Computed values

AlN in R3m by r2SCAN -> bulk modulus 210 GPa [experiment: AlN (wurtzite, P63mc): bulk modulus = 210.1 GPa (Brillouin scattering)]
TiCrAs in P-62m by r2SCAN -> bulk modulus 118 GPa
Ga3Co4V in I4/mmm by r2SCAN -> bulk modulus 187 GPa
InGa3N4 in P-43m by r2SCAN -> bulk modulus 179 GPa
Ba3Ni6V2O24As4 in P1 by r²SCAN+U -> bulk modulus 71 GPa
AgMn3Sn2S8 in R3m by r2SCAN -> bulk modulus 69 GPa
SnAg3 in I4/mmm by r2SCAN -> bulk modulus 87 GPa
Sc3Al2Ge4 in C2/m by r2SCAN -> bulk modulus 82 GPa
Ga6AuY in P4/mmm by r2SCAN -> bulk modulus 85 GPa
AlAu6CuSr2 in C2/m by r2SCAN -> bulk modulus 74 GPa
RhMnTiHf in P4mm by r2SCAN -> bulk modulus 194 GPa
OsSi2 in Cmce by r2SCAN -> bulk modulus 221 GPa